Computed values

We ran r2SCAN on Hf₂FeCoIr₂Al₂ [P4̄m2] and found that its log moment slope with log volume is 1.15 and its hydrostatic bulk modulus is 207 GPa.

We ran r2SCAN on Er3ONS2 [C2/m] and found that its nearest neighbours (Er–N) is 2.13 Å, its nearest neighbours (Er–O) is 2.21 Å and its nearest neighbours (Er–S) is 2.70 Å.

We ran r2SCAN on Zr₂Co₃Sn [P6₃/mmc] and found that its quadrupole coupling size (Co) is 30.7 MHz, its highest NQR line (Co) is 6.58 MHz, its field gradient Vzz (Sn) is 0.73 ×10²¹ V/m² and its field gradient's asymmetry (Sn) is 0.00.

When Ca₂CrH₆ [Fm3̄m] is calculated with r2SCAN, the field gradient Vzz (Ca) is -0.96 ×10²¹ V/m², the field gradient's asymmetry (Ca) is 0.00, the quadrupole coupling size (Ca) is 0.951 MHz, the highest NQR line (Ca) is 0.204 MHz, the field gradient Vzz (Cr) is 6.31 ×10²¹ V/m² and the field gradient's asymmetry (Cr) is 0.00.

When Rh2GeSb [Pmc21] is calculated with r2SCAN, the mean Bader basin volume (Rh) is 17.3 Å³, the mean Bader basin volume (Ge) is 15.0 Å³ and the mean Bader basin volume (Sb) is 18.6 Å³.

We ran r2SCAN+rVV10 on La₅AsP₄ [Immm] and found that its formation energy is -1.82 eV/atom.

When CsCaICl₂ [P4/mmm] is calculated with r2SCAN+rVV10, the volume is 35.9 Å³/atom.

We ran r2SCAN on KNO₂ [Cm] and found that its bulk over shear modulus is 3.16, its longitudinal sound speed is 3.44 km/s, its transverse sound speed is 1.62 km/s, its mean sound speed is 1.82 km/s, its Debye temperature is 207 K and its minimum lattice thermal conductivity is 0.54 W/(m K).